YAgScGaO5 (P31m) was studied in evGW0, where its calculated band-gap energy equals 4.35 eV.
Hf<sub>4</sub>TeO<sub>10</sub> (P-1, #2) was studied in DFT-HSE06, where its calculated band-gap energy equals 4.45 eV.
W<sub>8</sub>TaKSe<sub>6</sub>S<sub>12</sub> (P6<sub>3</sub>/mmc, #194) was studied in DFT-HSE06, where its calculated band-gap energy equals 2.10 eV.
GdCsF<sub>4</sub> (Pmma, #51) was studied in DFT-HSE06, where its calculated band-gap energy equals 7.97 eV.